Compound & Space group & Theory & Result \\
\hline
Cd3(SeO3)2Cl2 & C2/m, monoclinic & DFT-r2SCAN & Se–O nearest-neighbor distance 1.69 Å; Cd–O nearest-neighbor distance 2.24 Å; Cd–Cl nearest-neighbor distance 2.62 Å \\
Ti2TaPd3 & Cmmm, orthorhombic & DFT-r2SCAN & Ti–Pd nearest-neighbor distance 2.79 Å; shortest Pd–Pd distance 2.80 Å; Ti–Ta nearest-neighbor distance 2.80 Å \\